Calculated properties

GFN1-xTB (tight binding) predicts that InAlGa2P4 in Cm has a formation energy referenced to the Cm phases of InGa3P4 and InAl3P4 of -31.72 meV/atom.